First-principles data

Compound	Symmetry	Case	experimental value	Theory	Remark	Result
ordered W₀.₅Mo₀.₅S₂	-	sheet, εyy = +1.5%, other strain components zero, y in-plane and ⊥ shortest lattice vector	-	GFN1-xTB (tight binding)	-	strain energy Es 2.042 meV atom⁻¹; uniaxial stress (tension positive) 1.410 N/m
L12 Pd₃Pt	-	-	-	GGA-PBE	-	mass per unit volume 13.94 g/cm³; average nearest-neighbor distance ⟨dNN⟩ 2.788 Å; unit-cell edge length a 3.942 Å; ⟨d⟩ from the Pt site to its 12 NNs 2.788 Å
Zr₂Al	I4/mcm	biaxially strained by -0.5% in the (001) plane	-	r²SCAN	-	DOS near EF (about ±0.2 eV) 0.973 states/eV per atom; strain energy Es 0.333 meV atom⁻¹; mean in-plane normal stress in the tension-positive convention -0.750 GPa
GaAl₂BAs₄	Cm	uniaxially strained by +0.8% along [100]	-	SevenNet-l3i5+D3(BJ) (machine-learned potential)	-	strain energy Es 0.334 meV atom⁻¹; σ_uniaxial (tensile > 0) 0.669 GPa
Ti₆GaPb	Pm3̄	-	-	MACE-MPA-0 (machine-learned potential)	-	formation energy per atom -0.17 eV per atom
Mg₂AlTaO₆	Fm3̄m	-	-	r²SCAN+rVV10	-	computed Eg 2.44 eV
Sr₃Ni₂O₅	Immm	biaxially strained by -2.4% in the (100) plane	-	PBE+U	-	net magnetic moment μ 0.23 μB/atom
MgZn4O5	P3m1	-	-	r²SCAN	-	reciprocal of the direction-averaged inverse hole effective mass 0.846 mₑ
CdBeSeTe	Pmm2	-	-	PBE+D3	doubtful: it includes the strain energy of another functional's geometry	formation energy per atom -0.45 eV per atom
Rh5PtB6	R32	+0.5% biaxial strain in the (0001) plane	-	GGA-PBE	-	DOS near EF (about ±0.4 eV) 0.238 states/eV per atom
fluorite cadmium(II) fluoride	Fm3̄m	biaxially strained by -1.2% in the (001) plane	unstrained CdF2 (fluorite, Fm-3m): static permittivity 8.33 (298 K)	GGA-PBEsol	-	static relative permittivity 8.3
ordered Mg₀.₇₅Zn₀.₂₅O	C2/m	biaxially strained by -1.2% in the (001) plane	-	GGA-PBEsol	-	unit-cell edge length a 9.785 Å; lattice parameter b 2.955 Å; unit-cell parameter c 5.209 Å; mass per unit volume 4.524 g/cm³; average nearest-neighbor distance ⟨dNN⟩ 2.086 Å; min. Zn–1NN distance 2.115 Å
FeMnAsCl	Pmm2	-	-	GGA-PBEsol	-	net magnetic moment μ 1.02 μB/atom
Fe₆PtNi	P4/mmm	-	-	GGA-PBEsol	-	unit-cell edge length a 3.896 Å; unit-cell parameter c 6.214 Å; mass per unit volume 10.37 g/cm³; average nearest-neighbor distance ⟨dNN⟩ 2.468 Å
ZrTa4C5	C2/m	+2.4% biaxial strain in the (001) plane	-	PET-MAD-S 1.6 (machine-learned potential)	-	strain energy Es 20.70 meV atom⁻¹; mean in-plane normal stress in the tension-positive convention 11.78 GPa
WSe2	-	sheet	-	GGA-PBEsol	without LO-TO splitting	top zone-centre optical mode 308 cm-1